## MgAuIn (P-62m)
r2SCAN results
ε_2 at 0.5 eV excluding the intraband (Drude) term: 129
ε_2 at 0.75 eV excluding the intraband (Drude) term: 81
ε_2 at 1 eV excluding the intraband (Drude) term: 50
ε_2 at 1.25 eV excluding the intraband (Drude) term: 42
ε_2 at 1.5 eV excluding the intraband (Drude) term: 29
ε_2 at 2 eV excluding the intraband (Drude) term: 16

## Sr₂Pd₅Cu₂Bi (P4/mbm)
r2SCAN results
ε_2 at 3 eV excluding the intraband (Drude) term: 14
ε_2 at 5 eV excluding the intraband (Drude) term: 5.7

## La2Pd4InGe3 (P-4m2)
r2SCAN results
ε_2 at 0.5 eV excluding the intraband (Drude) term: 72
ε_2 at 0.75 eV excluding the intraband (Drude) term: 40
ε_2 at 1 eV excluding the intraband (Drude) term: 24
ε_2 at 1.25 eV excluding the intraband (Drude) term: 17
ε_2 at 1.5 eV excluding the intraband (Drude) term: 15
ε_2 at 2 eV excluding the intraband (Drude) term: 14

## Pd₂PtSi (Fmmm)
r2SCAN results
ε_2 at 3 eV excluding the intraband (Drude) term: 14
ε_2 at 5 eV excluding the intraband (Drude) term: 7.5

## Bi₃Te₄ (C2/m)
r²SCAN+rVV10 results
ε_2 at 0.5 eV excluding the intraband (Drude) term: 12
ε_2 at 0.75 eV excluding the intraband (Drude) term: 12
ε_2 at 1 eV excluding the intraband (Drude) term: 12
ε_2 at 1.25 eV excluding the intraband (Drude) term: 10
ε_2 at 1.5 eV excluding the intraband (Drude) term: 15
ε_2 at 2 eV excluding the intraband (Drude) term: 33

## HfNi₂B₂ (I4/mmm)
r2SCAN results
ε_2 at 3 eV excluding the intraband (Drude) term: 10
ε_2 at 5 eV excluding the intraband (Drude) term: 7.3

## Sc5WRu6 (Cmmm)
r2SCAN results
ε_2 at 3 eV excluding the intraband (Drude) term: 18
ε_2 at 5 eV excluding the intraband (Drude) term: 14

## Ca₂Ir₇Al₁₂ (P6̄)
r2SCAN results
ε_2 at 3 eV excluding the intraband (Drude) term: 11
ε_2 at 5 eV excluding the intraband (Drude) term: 8.5